HSE06 ΔSCF gives a Hf atom (bonded to 6 O at 2.01 to 2.81 Å; 2.0 Å from the defect's centre; 4.8 Å into the amorphous HfO2 from the other interface) at an O vacancy (charge 0; 5.5 Å into the amorphous HfO2 from the interface) in a stack of amorphous HfO2 on amorphous SiO2 (remark: atoms' shifts narrowly missed their lab check; one small model of the interface; the frozen core made Hf's shifts 21% too large in test molecules) a ΔEB(Hf 4f) referenced to the average line position inside the a-HfO₂ layer without the defect of -1.23 eV. HSE06 ΔSCF predicts that a Hf atom (bonded to 7 O at 2.02 to 2.36 Å; 1.7 Å from the defect's centre; 0.6 Å into the amorphous HfO2 from the interface) at an O vacancy (charge +2; 0.5 Å into the amorphous HfO2 from the interface) in a stack of bilayer of a-HfO₂ on top of a-Al₂O₃ (remark: atoms' shifts narrowly missed their lab check; one small model of the interface; includes a wider rearrangement of the stack; atoms move off their sites; the frozen core made Hf's shifts 21% too large in test molecules) has a ΔEB(Hf 4f) referenced to the average line position inside the a-HfO₂ layer without the defect of 0.77 eV. HSE06 ΔSCF on r2SCAN geometries predicts that N on O's site next to interstitial Cu in monoclinic HfO2 [P21/c] (charge 0, on the O site with 4 Hf at 2.14 to 2.25 Å, atom: Hf with 6 O at 2.08 to 2.33 Å, 1 N at 2.17 Å and 1 Cu at 2.56 Å, 2.2 Å from the defect) (remark: such values missed their lab check, which had only other elements; the frozen core may make Hf's shifts 10 to 20% too large) has a Hf 4f core-level shift relative to the perfect crystal of -0.50 eV. HSE06 ΔSCF on HSE06+D3(BJ) geometries gives a Hf atom (bonded to 5 O at 1.96 to 2.16 Å; 2.2 Å from the defect's centre; 2.1 Å into the amorphous HfO2 from the interface) at an O vacancy (charge +2; 4.2 Å into the amorphous HfO2 from the interface) in a stack of monolayer WSe₂ capped with amorphous HfO₂ (remark: atoms' shifts narrowly missed their lab check; one small model of the interface; atoms move off their sites; the frozen core made Hf's shifts 21% too large in test molecules) a ΔEB(Hf 4f) referenced to the average line position inside the a-HfO₂ layer without the defect of 0.34 eV.